At the DFT-LDA level, Zr4S3Se5 (P3m1) shows an average volume per atom of 22 Å³ per atom.

At the DFT (PBE) level, Ge9C (Cm) shows an average volume per atom of 22 Å³ per atom.